Simulation summary

ScGe2SbSe5 [P3m1] / rev-vdW-DF2 / density: 5.406 g/cm³ / mean distance to the nearest neighbour: 2.745 Å / lattice constant a: 3.961 Å / lattice constant c: 15.98 Å / mean distance from the Se site to its first shell of neighbours: 2.826 Å